DFT results

At the DFT (r2SCAN) level, TlSc8Se3S9 (Pm) shows a compression modulus of 49 GPa.

At the r²SCAN+rVV10 level, ScSb3Te6 (R-3m) shows a compression modulus of 30 GPa.

According to r²SCAN+rVV10, Na4BC11(BH4)2 (C2) has a compression modulus of 85 GPa.

At the DFT (r2SCAN) level, Ca3Fe2Te2O12 (I41/acd) shows a compression modulus of 89 GPa.

According to DFT (r2SCAN), Sc2Hf2C3N (R-3m) has a compression modulus of 210 GPa.

At the r²SCAN+rVV10 level, Hg2Mo3Br8 (P-1) shows a compression modulus of 17 GPa.

At the r²SCAN+rVV10 level, BaLa3Ga4 (Pmmn) shows a compression modulus of 33 GPa.

According to DFT (r2SCAN), ordered Ta0.5Nb0.5Si2 (P6422) has a compression modulus of 190 GPa.

At the DFT (r2SCAN) level, La2Co (I4/mcm) shows a compression modulus of 39 GPa.

According to r²SCAN+rVV10, Cd2BeTe2I2 (C2) has a compression modulus of 26 GPa.

At the DFT (r2SCAN) level, Sc2SbSe (R-3m) shows a compression modulus of 76 GPa.

At the DFT (r2SCAN) level, Co2GaGe (P21) shows a compression modulus of 176 GPa.